DFT results

MgZn3C4N8 [C2] was studied in DFT-r2SCAN, where its energy relative to the composition-weighted average of ZnCN2 and MgCN2 in their I-42d forms equals 1.113 meV atom⁻¹.